Calculated properties

B3LYP-D4/C-PCM gives the second transition structure along the aqueous pathway for H3O⁺-assisted Y–O scission by HF in Y2O3 modeled as an Y(OH)2(H2O)-OY(OH)2(H2O) cluster (3 further explicit waters, etchant at 1 mol/L, its parts already together, a path on which the metal first binds the new group; at this point: Y-O breaks) an interatomic distance r(Y-O) for the bond to the departing group of 3.235 Å and a modulus of the imaginary frequency ωi of 106 cm⁻¹.